NbO2 [C2/m] / r2SCAN (remark: doubtful: the average over energy may be far from the value at the Fermi level itself, and can even change the other way) / DOS within ~0.4 eV of EF: 0.283 states/eV per atom
SbB5N6 [Amm2], on the lattice of AlB5N6 / PBE+D3(BJ) / DOS within ~0.4 eV of EF: 0.268 states/eV per atom
klockmannite CuSe, +1.5% biaxial strain in the (0001) plane / r2SCAN / DOS within ~0.4 eV of EF: 0.359 states/eV per atom / energy difference ΔE with respect to the unstrained lattice: 5.003 meV atom⁻¹ / mean in-plane stress σ∥ (positive = tensile): 2.768 GPa
MoTi4W3Si8 [Pm] / rev-vdW-DF2 / DOS within ~0.4 eV of EF: 0.639 states/eV per atom
Tl4VSnF12 [P-3m1] / PBE (remark: doubtful) / DOS within ~0.4 eV of EF: 0.211 states/eV per atom / near-EF spin polarization: 99.99 %
WTiHf2Si8 [C222], +3.38% shear strain between [001] and [100] / PBEsol / DOS within ~0.4 eV of EF: 0.305 states/eV per atom
MoWFe2O8 [P2], -0.8% biaxial strain in the (010) plane / PBE / DOS within ~0.4 eV of EF: 0.475 states/eV per atom / near-EF spin polarization: -99.48 % / largest atomic spin magnetic moment: 3.615 Bohr magnetons / energy difference ΔE with respect to the unstrained lattice: 1.150 meV atom⁻¹ / mean in-plane stress σ∥ (positive = tensile): -1.898 GPa
Cu [P4132] / PBEsol / DOS within ~0.4 eV of EF: 0.338 states/eV per atom